First-principles data

Ti2As (I4/mmm), (001) facet, 14.1 Å thick film
functional: PBEsol
E_vac − E_F: 3.25 eV

NbVO5 (Pnma), Ta substituting for Nb, 1 in 4
functional: HSE06
theoretical largest spacing between adjacent energy levels near the Fermi level: 3.417 eV
theoretical occupied-unoccupied gap: 3.417 eV

Ca2IrRhAl (Imm2)
functional: PET-MAD-S 1.6 (machine-learned potential)
cell volume per atom: 20.5 Å³/atom

Mg8ScPt6 (R-3), (0001) surface, 10.8 Å film
functional: HSE06
density of states N(E) averaged over approximately E_F ± 0.2 eV: 0.366 states/eV per atom

ScSe2 (C2/m)
functional: HSE06
shortest nearest-neighbor distance: 2.367 angstrom

Cu2CdSiS2Te2 (C2), As substituting for Te, 1 in 8
functional: vdW-DF2
remark: doubtful: it includes the strain energy of another functional's geometry
substitutional energy: 0.60 eV

Zr4Ta2C5 (C2/m)
functional: MACE-MPA-0 (machine-learned potential)
cell volume per atom: 13.4 Å³/atom

Cs2LiTlCl6 (Fm-3m), Na substituting for Li, 1 in 4
functional: r2SCAN
substitutional energy: -0.08 eV

Ni4Cu3Zn (I4/mmm), (100) facet, 5.9 Å thick film
functional: HSE06
remark: doubtful: it includes the strain energy of another functional's geometry
E_surf: 1.75 J m-2

Sc5Rh6Ga (Immm), (001) facet, 13.3 Å thick film
functional: r2SCAN+SOC
remark: doubtful: it includes the strain energy of another functional's geometry
E_surf: 1.87 J m-2

TiWMoAl9 (Fmm2), Zn substituting for Al (next to 8 Al, 1 Mo, 1 Ti and 2 W), 1 in 27
functional: HSE06
substitutional energy: -0.12 eV

Nb4ZnSnC2 (P-6m2), (11-20) facet, 6.3 Å thick film
functional: r2SCAN+D3(BJ)
density of states N(E) averaged over approximately E_F ± 0.2 eV: 0.663 states/eV per atom